compound & space group & functional & computed band gap E$_{g}$ [eV] \\
\hline
CGe$_{2}$Hf$_{3}$Pt$_{3}$ & I$\bar{4}$m2, no. 119 & rev-vdW-DF2 & 0.00 \\